Formula & System & Theory & Remark & Harmonic wavenumber [cm-1] & Harmonic wavenumber with D in place of H [cm-1] \\
\hline
alpha-cristobalite SiO$_{2}$ (101) surface carrying 4.9 × 10¹⁴ single silanols/cm² & band of the Si-O stretch of OH bonded to Si (mixed with the motion of the slab's own bonds; the higher in wavenumber of 2 such; one mode per cell) at the reacting site after the step O-SiH3* + H2O → O-SiH2(OH)* + H2 (earlier: SiH3(NiPr2) binds at O-H and loses NiPr2 as HNiPr2), computational cell 1.6 nm² in area & r2SCAN+rVV10 & such values missed their lab check in r2SCAN+rVV10; the product may have lower forms & 959 & 957 \\